Calculated properties

r2SCAN+rVV10 run on amorphous SiO₂ with 4.1×10¹⁴ OH/cm², reaction O-H* + AlMe2(OiPr) → O-AlMe(OiPr)* + CH4 (AlMe2(OiPr) = isopropoxodimethylaluminium) at a full inhibitor layer of acetic acid (bound by AcOH + OH* → C2H3O2* + H2O; 3.4 per nm²), less one molecule per cell,, 1.45 nm² supercell (remark: one patch of a glass that a learned potential made; the slab has a lower form) finished: transition-state Bader charge of the reacting O atom = -1.57 e, transition-state Bader charge of the reacting H atom = 0.54 e, transition-state Bader charge of the reacting Al atom = 2.48 e, transition-state Bader charge of the reacting C atom = -0.69 e